We ran PBEsol on HSE06 geometries on Hg on Si's site in 4H-SiC in P63mc (4H polytype, charge 0, spin 1, on the hexagonal site of Si, about Cs symmetry, nucleus: Si with 4 C at 1.85 to 1.89 Å, 1.85 Å from the atom with the most spin, mean of 4 alike) and found that its site spin magnetisation (Voronoi-cell integration) is 0.009 electrons. When the Ga-Mn pair (Ga_Si–Mn_i) in diamond cubic Si (charge +1, spin 5/2, about C3v symmetry, nucleus: Si with 4 Si at 2.34 to 2.42 Å and 1 Mn at 2.52 Å, 2.52 Å from the atom with the most spin, mean of 3 alike) is calculated with PBEsol on HSE06 geometries, the site spin magnetisation (Voronoi-cell integration) is 0.087 electrons. When the Y-vacancy pair (YHf–VO) in o-HfO2 in No. 29 (charge +2, spin 1/2, on the O site with 3 Hf at a mean 2.10 Å, about C1 symmetry, nucleus: Hf with 7 O at 2.01 to 2.25 Å, 3.09 Å from the atom with the most spin) is calculated with r²SCAN on HSE06 geometries (remark: the electron may be partly the host's own), the site spin magnetisation (Voronoi-cell integration) is -0.006 electrons.